r2SCAN run on amorphous InGaZnO4 (cooled at 3 K/ps), O atom (bonded to 2 In and 1 Ga; 3.13 Å from the defect) at an O vacancy (charge 0; the missing O was bonded to 1 Ga and 3 Zn; nearest metals Ga at 1.6 Å, Zn at 1.8 Å, Zn at 1.8 Å, Zn at 3.1 Å and Ga at 3.4 Å) (remark: such values missed their lab check; a learned potential made the glass) finished: C_Q(¹⁷O) = 3.95 MHz, quadrupole asymmetry parameter η = 0.47
r2SCAN run on amorphous indium gallium zinc oxide with an atomic ratio of In:Ga:Zn = 1:2:1, O atom (bonded to 3 Ga; 3.26 Å from the defect) at interstitial H (charge -1; as H on metal; nearest metals Zn at 1.6 Å, In at 2.2 Å, Ga at 2.2 Å, Ga at 3.3 Å and Zn at 3.6 Å) (remark: not checked against measurements; a learned potential made the glass; usually not the lowest form at this charge; includes a lasting rearrangement of the glass; without the cell's charged background, about 0.2 eV higher per unit of positive charge; with the core hole its sign may differ) finished: O 1s binding energy shift in the initial-state approximation, relative to the O mean in the pristine film = 0.22 eV, initial-state oxygen 1s core-electron binding energy minus that of the same atom without the defect = 0.02 eV
ωB97X-D3(BJ) run on ligand-exchange pathway from RhH(CO)₄ + Al(CH₃)₃ to Rh(CH₃)(CO)₄ + AlH(CH₃)₂ in the gas phase finished: Rh-C distance (new bond, first product) = 2.13 Å, BO_Mayer(Rh–C) of the new bond in product 1 = 0.88, Rh Hirshfeld charge (first product) = 0.21 e, d(Al–H) of the new bond in the second product = 1.59 Å, Mayer bond order of the new Al-H bond in the second product = 0.94, Al Hirshfeld charge (product 2) = 0.55 e
r²SCAN+rVV10 run on SiMe4 adsorbed on bare Ni(111), coverage 1.20 per nm², intact finished: shortest nonbonded H···Ni distance between adsorbate H and surface Ni = 2.33 Å, largest C-H bond length change upon adsorption = 0.010 Å
PBEsol run on the Σ5 (001) twist grain boundary in bcc Fe (remark: not checked against measurements; the cut leaves faces that lie above the crystal's plain ones) finished: W_sep (work of separation) = 4.48 J m-2
transition-state theory on rev-vdW-DF2//r²SCAN+rVV10 run on bare Ru(0001), RuO4 adsorbed on a full inhibitor layer of pyridine (bound by pyridine → pyridine*; 2.5 per nm²), less one molecule per cell,, 1.57 nm² cell, gas at 10 Pa (remark: not checked against measurements; with estimated vibrations) finished: log10 of the equilibrium fractional coverage by the intact molecule at 250 °C, ignoring reactions = 0.0
harmonic transition-state theory on RPBE//rev-vdW-DF2 run on reaction Ir(acac)(CO)2* → Ir(acac)(CO)* + CO* on Ir(111) precovered with 5.0 O per nm², 1.61 nm² cell, acac: acetylacetonate (remark: may be too fast, as any rise to the separated fragments isn't counted) finished: log10 of the rate constant of the forward reaction in s⁻¹ at 200 °C = 8.6, log10 of the rate constant of the forward reaction in s⁻¹ at 300 °C = 9.4, log10 of the rate constant of the forward reaction in s⁻¹ at 400 °C = 9.9, base-10 logarithm of the reaction probability per incident gas molecule at 300 °C, if not blocked by the layer = -7.0
LAK on r²SCAN geometries run on amorphous indium gallium zinc oxide with an atomic ratio of In:Ga:Zn = 2:3:1, O atom (bonded to 2 In and 1 Ga; 3.62 Å from the defect) at an O vacancy (charge +2; the missing O was bonded to 1 In, 1 Ga and 1 Zn; nearest metals In at 2.8 Å, Zn at 2.9 Å, Ga at 3.1 Å, In at 3.3 Å and Ga at 3.5 Å) (remark: such values missed their lab check; a learned potential made the glass; includes a lasting rearrangement of the glass) finished: C_Q(¹⁷O) = 4.71 MHz
transition-state theory on rev-vdW-DF2//r²SCAN+rVV10 run on bare W(110), reaction [C5H4N]* + Ru(EtCp)2 → EtCp* + [C5H4N]Ru(EtCp)* (Ru(EtCp)2 = bis(ethylcyclopentadienyl)ruthenium) at a full inhibitor layer of pyridine (bound by pyridine → C5H4N* + ½ H2; 4.7 per nm²), 1.48 nm² cell, gas at 10 Pa (remark: not checked against measurements; from a constrained structure, not a true saddle; the final products' energy is unknown; with estimated vibrations) finished: log10(r_net / s⁻¹) per site at 150 °C, competing reactions neglected = -63.3, log10(r_net / s⁻¹) per site at 250 °C, competing reactions neglected = -51.5, log10(r_net / s⁻¹) per site at 350 °C, competing reactions neglected = -43.5
ωB97M-V//ωB97X-D3(BJ) run on gas-phase reaction Si(CH3)3(OCH3) + cyclo[OSiH2OSiH2OSiH2] → Si(CH3)3(OSiH2OSiH2OSiH2OCH3), second reactant: a molecular model of a siloxane ring of three Si; surface modeled: silica (remark: not checked against measurements) finished: molar reaction enthalpy ΔrH at T = 298 K = -43.4 kJ/mol, Gibbs free energy of reaction at 100 °C and 1 bar = 14.3 kJ/mol, Gibbs free energy of reaction at 200 °C and 1 bar = 31.1 kJ/mol, Gibbs free energy of reaction at 300 °C and 1 bar = 48.0 kJ/mol, Gibbs free energy of reaction at 400 °C and 1 bar = 64.9 kJ/mol
a collision-limit estimate on PBE0-D3(BJ) run on gas-phase reaction Ni(CO)3(PH3) → Ni(CO)2(PH3) + CO (remark: not checked against measurements) finished: upper-bound log10 k(p→∞) at 200 °C, with k in s⁻¹ = 5.1, upper-bound log10 k(p→∞) at 300 °C, with k in s⁻¹ = 7.4, upper-bound log10 k(p→∞) at 400 °C, with k in s⁻¹ = 9.0
ωB97M-V//ωB97X-D3(BJ) run on gaseous BaCl, name: barium monochloride finished: Ba 6s contribution to the hole orbital after ionisation without geometry relaxation = 88 %, portion of the vertically ionised orbital falling outside the shells occupied in the free atoms = 11 %, RMS radius of the vertically ionized orbital = 2.7 Å
HSE06 on r²SCAN geometries run on amorphous indium gallium zinc oxide with an atomic ratio of In:Ga:Zn = 1:1:2, H atom (of a hydroxyl; nearest O at 0.986 and 1.75 Å; its O has Zn at 1.97 Å (which has 4 O), In at 2.13 Å (6 O)) at interstitial H (charge +1; as a hydroxyl; nearest metals Zn at 2.6 Å, In at 2.6 Å, In at 2.8 Å, Zn at 2.8 Å and Ga at 3.0 Å) (remark: such values missed their lab check, which had only other elements; a learned potential made the glass) finished: ²H NMR quadrupolar coupling parameter C_Q = 0.226 MHz, quadrupole asymmetry parameter η = 0.11
r2SCAN run on amorphous indium gallium zinc oxide with an atomic ratio of In:Ga:Zn = 1:3:2, Ga atom (bonded to 4 O; 3.72 Å from the defect) at an O vacancy holding two H (charge 0; as two H on metals; the missing O was bonded to 2 In, 1 Ga and 1 Zn; nearest metals In at 1.6 Å, Ga at 1.8 Å, Zn at 2.7 Å, In at 3.3 Å and Ga at 3.8 Å) (remark: not checked against measurements; a learned potential made the glass; the structure isn't a minimum in HSE06; includes a lasting rearrangement of the glass; with the core hole its sign may differ) finished: Ga 1s binding energy shift in the initial-state approximation, relative to the Ga mean in the pristine film = 0.29 eV, initial-state gallium 1s core-electron binding energy minus that of the same atom without the defect = -0.04 eV
r2SCAN run on Ti2AlC (space group P63/mmc) finished: a-axis length = 3.055 Å, cell length c = 13.717 Å, formation energy per atom (against diamond) = -0.83 eV/atom
rev-vdW-DF2//r²SCAN+rVV10 run on restructured a-SiO₂ with F after substituting 2 F for each of 2.1 O atoms per nm², removal of one surface atom as SiF4(g), 1.45 nm² surface cell (remark: not checked against measurements; an upper bound; one patch of a glass that a learned potential made) finished: energy required for removal at the least strongly held site found, any ligands being taken from the surface = 3.38 eV